ZnAu$_2$Al (space group P4/mmm) was studied in r²SCAN+SOC, where its N(E) within ~0.2 eV of E$_F$ equals 0.220 states/eV per atom and its Fermi velocity averaged over the Fermi surface equals 12.23 10⁵ m/s.

Within r²SCAN+SOC, ordered Ga$_{0.6}$Al$_{0.4}$Bi (space group I$\bar{4}$m2) is found to have a N(E) within ~0.2 eV of E$_F$ of 0.074 states/eV per atom.

Within optB88-vdW, WC-type niobium mononitride (shear strain of +1.2% between the [11$\bar{2}$0] and [0001] directions) is found to have a N(E) within ~0.2 eV of E$_F$ of 0.128 states/eV per atom, an energy relative to the unstrained structure of 1.035 meV atom⁻¹ and a shear stress component of 2.488 GPa.

ScAuZn$_2$ (space group I4/mmm) (in the ScIrZn$_2$ lattice) was studied in optB86b-vdW, where its N(E) within ~0.2 eV of E$_F$ equals 0.515 states/eV per atom and its Fermi velocity averaged over the Fermi surface equals 4.406 10⁵ m/s.

Y$_3$NiGa$_3$Si$_2$ (space group P$\bar{6}$2m) was studied in DFT (PBEsol), where its N(E) within ~0.2 eV of E$_F$ equals 0.457 states/eV per atom, its shear modulus (VRH average) equals 57.28 GPa, its Young's modulus (Voigt–Reuss–Hill average) equals 143.2 GPa, its stiffness matrix element C11 equals 143.5 GPa, its stiffness matrix element C12 equals 71.18 GPa and its stiffness matrix element C13 equals 61.94 GPa.

W$_2$AlC (space group P6$_3$/mmc) was studied in TM, where its N(E) within ~0.2 eV of E$_F$ equals 0.661 states/eV per atom.

Within DFT-LDA, Pd3InSnSe2 (space group R-3m) is found to have a N(E) within ~0.2 eV of E$_F$ of 0.604 states/eV per atom.

V$_2$AuCu (space group P4mm) was studied in HSE06 hybrid DFT, where its N(E) within ~0.2 eV of E$_F$ equals 0.694 states/eV per atom and its Fermi velocity averaged over the Fermi surface equals 3.589 10⁵ m/s.